Calculated properties

## ordered AgAlSe₁.₅Te₀.₅ (C2)
PET-OMat-S (machine-learned potential) results
E_f: -0.55 eV atom⁻¹

## GaMg₂ (P6̄2m)
DFT (PBEsol) results
E_f: -0.15 eV atom⁻¹
measured: GaMg2 (P-62c): formation enthalpy -35.1 kJ/mol (referred to solid Mg and solid Ga)

## Bi₂Pd₉Zn (P4/mmm)
optB88-vdW results
remark: doubtful: it includes the strain energy of another functional's geometry
E_f: -0.17 eV atom⁻¹

## antifluorite Li₂S (Fm3̄m)
WC results
remark: doubtful: it includes the strain energy of another functional's geometry
E_f: -1.36 eV atom⁻¹
measured: formation enthalpy -441.4 kJ/mol (298.15 K)